DFT results

Task: estimate the r2SCAN+rVV10 result for coherently strained Zn on V(100) (2 ML) (remark: the slab's magnetism may be an artefact).
Answer: surface work function 4.35 eV, shortest distance between the first layer and substrate V atoms 2.67 Å, q_Bader per atom (first layer) -0.39 e and top-layer spin magnetic moment per atom (Hirshfeld, absolute value) 0.00 μ_B

Q: What does r2SCAN-D4//PBE0-D3(BJ) give for the gas-phase reaction GeCl2(NH2)2 → GeCl(NH2)2 + Cl?
A: The reaction enthalpy for bond cleavage at 298 K is 391.3 kJ mol⁻¹.

Task: estimate the r2SCAN meta-GGA result for the (001) surface plane of orthorhombic nickel silicide NiSi [Pnma] (MnP-type structure, axes b < a < c, 16.7 Å slab, relaxed in the 1×1 cell, cut between atomic planes 0.93 Å apart, with Si outermost on both sides).
Answer: E_vac − E_F 4.55 eV
As measured, NiSi (Pnma) has a work function of 4.84 eV (approximate value).

Q: What does HSE06 on r2SCAN+rVV10 geometries give for a freestanding ZnO thin film with (110) surfaces and 7 cation layers derived from the Fm-3m rocksalt structure (uncovered surfaces) (remark: not checked against measurements; it may have no barrier to the lower form; only metastable; the k-mesh can miss a band edge)?
A: The E_vac − E_VBM averaged over both surfaces is 5.75 eV, the mean electron affinity of the two faces is 4.29 eV and the theoretical band gap (counting any surface states) is 1.47 eV.

Task: estimate the transition-state theory on ωB97M-V//r2SCAN+rVV10 result for trimethylaluminium adsorbed on a full inhibitor layer of (dimethylamino)trimethylsilane (bound by SiMe3(NMe2) + H* → SiC3H9* + C2H7N; 2.7 per nm²) on amorphous Al₂O₃ with 7.2 OH/nm² (1.11 nm² supercell, gas pressure 10 Pa) (remark: not checked against measurements; one patch of a glass that a learned potential made; the slab has a lower form; with estimated vibrations).
Answer: common logarithm of the fraction of sites occupied by the intact molecule at equilibrium at 250 °C, disregarding reactions -5.5

Task: estimate the r2SCAN meta-GGA result for hexagonal Ru [P6₃/mmc] (pulled along [0001] under a steady isostatic pressure of 8 GPa, otherwise free to deform, stress and strain zeroed after pressurization) (remark: past the first instability in r2SCAN).
Answer: ε_trans along [21̄1̄0] at ε_axial = +25% -4.1 %

Task: estimate the ωB97M-V/SMD//B3LYP-D4 result for the first intermediate in the aqueous cleavage of the B-O bond of B(OH)2-OSi(OH)3 (a cluster model of borosilicate glass) by HF2⁻ (3 further explicit waters, etchant at 1 mol/L, associative path; at this point: adduct).
Answer: B-O Wiberg bond order (bond to the leaving group) 0.78, IAO partial charge of the central B 0.95 e, IAO-derived partial atomic charge on the O being displaced -0.90 e and Wiberg index of the B–F bond just formed 0.71

Task: estimate the PBE0-D3(BJ)//ωB97X-D3(BJ) result for the gas-phase ion-pair formation e⁻ + CHBr → CH⁺ + Br⁻ + e⁻ (remark: not checked against measurements; a ground state's spin is unsure).
Answer: reaction threshold energy from thermochemistry at 0 K 11.17 eV

Q: What does r2SCAN meta-GGA give for the (433) twin in C11b-type WSi₂?
A: The minimum Si-Si distance is 2.44 Å, the nearest-neighbour Si–W spacing (minimum) is 2.41 Å and the minimum W-W distance is 3.02 Å.

Task: estimate the r2SCAN meta-GGA result for Cl at the Rh(111)/TaN(0001) coincidence interface with Ta-terminated WC-type TaN (area per solute 1.00 nm², supercell with 16:13 surface cells, rotation angle 13.9°, in-plane strains in TaN of 1.5% and 1.5%) (remark: not checked against measurements; an idealized interface, with no sites tried inside the TaN; the host has moments that may be an artifact; the conductor would break within itself first).
Answer: free-surface segregation energy of a solute from a substitutional site in bulk Rh to the Rh fracture surface (negative if bound) -5.01 eV

Q: What does transition-state theory on PBE0-D3(BJ) give for the gas-phase reaction ZnMe2 + H2O → ZnMe(OH) + CH4 (remark: not checked against measurements; the barrier from the reactants' complex may be much higher)?
A: The log10 of the effective first-order rate constant in s⁻¹ for 100 Pa of coreactant at 200 °C is -4.3, the log10 of the effective first-order rate constant in s⁻¹ for 100 Pa of coreactant at 300 °C is -2.8 and the log10 of the effective first-order rate constant in s⁻¹ for 100 Pa of coreactant at 400 °C is -1.8.

Q: What does ωB97M-V with measured sublimation enthalpies and rev-vdW-DF2's formation energy of the solid give for the reaction TiCpCl3(g) + 3 AlH3(N(CH3)3)(g) → TiAl(s) + AlCp(g) + AlCl3(g) + 3 N(CH3)3(g) + 9/2 H2(g) (remark: this method missed its lab check)?
A: The Δ_rH(298 K) is 1.03 eV.